r2SCAN+rVV10 gives Ag6Pd (space group R-3) a N(E) within ~0.2 eV of E_F of 0.268 states/eV per atom.
HSE gives Ta5CN4 (space group R-3m) (at 6 GPa) a N(E) within ~0.2 eV of E_F of 0.318 states/eV per atom.
GGA-PBEsol gives Sc4NO3 (space group Pm-3m) a N(E) within ~0.2 eV of E_F of 0.328 states/eV per atom, a G_Hill of 134.7 GPa, an E_Hill of 330.4 GPa, an elastic constant C11 of 431.1 GPa, an elastic constant C12 of 86.63 GPa and an elastic constant C44 of 114.2 GPa.
GGA-PBEsol predicts that Al4N2PAs (space group R3m) (+3.6% biaxial strain in (11-20), no Poisson relaxation) has a N(E) within ~0.2 eV of E_F of 0.137 states/eV per atom, an energy difference ΔE with respect to the unstrained lattice of 30.40 meV per atom and an average in-plane stress (tensile positive) of 8.114 GPa.
HSE12s gives Ta4SnC2As (space group P-6m2) (+0.8% (0001) biaxial strain) a N(E) within ~0.2 eV of E_F of 0.286 states/eV per atom, an energy difference ΔE with respect to the unstrained lattice of 1.627 meV per atom and an average in-plane stress (tensile positive) of 2.375 GPa.
r²SCAN predicts that Pt2ZnGe2 (space group P-3m1) (at 6 GPa) has a N(E) within ~0.2 eV of E_F of 0.375 states/eV per atom.
r2SCAN+rVV10 predicts that CaAu4Sb2 (space group R-3m) has a N(E) within ~0.2 eV of E_F of 0.206 states/eV per atom.
r2SCAN+D3(BJ)-ATM gives Ta5Rh (space group Cmmm) a N(E) within ~0.2 eV of E_F of 0.684 states/eV per atom.
AM05 predicts that TiRu5Al4 (space group P4/mmm) (at 10 GPa) has a N(E) within ~0.2 eV of E_F of 0.725 states/eV per atom.
TPSS predicts that NiTi austenite (at 16 GPa) has a N(E) within ~0.2 eV of E_F of 1.292 states/eV per atom and a Fermi-surface average of v_F of 3.677 10⁵ m/s.
GGA-PBEsol predicts that Ga5N3P2 (space group R3m) (-1.5% (0001) biaxial strain) has a N(E) within ~0.2 eV of E_F of 0.058 states/eV per atom, an energy difference ΔE with respect to the unstrained lattice of 5.468 meV per atom and an average in-plane stress (tensile positive) of -4.050 GPa.
r²SCAN predicts that PdAuIn2 (space group P-3m1) has a N(E) within ~0.2 eV of E_F of 0.402 states/eV per atom, a Fermi-surface average of v_F of 9.574 10⁵ m/s, a G_Hill of 14.84 GPa, an E_Hill of 42.32 GPa, an elastic constant C11 of 100.0 GPa and an elastic constant C12 of 93.76 GPa.